PtCu [P-6m2], (0001) surface by GGA-PBEsol -> specific surface energy 1.72 J/m2
ordered Hf0.75Zr0.25O2(1-11) surface [P1, #1] by r²SCAN -> specific surface energy 1.46 J/m2